Computed values

Hf₄Ru₅Zn in P4/mmm; HSE03+SOC; calculated band gap: 0.00 eV